DFT results

Crystal & Symmetry & Theory & Volume [Å³/atom] \\
\hline
cubic H6KMnNa & F-43m & LDA & 11.8 \\
tetragonal CIn4S2Si & I-42m & PBE0+SOC & 23.6 \\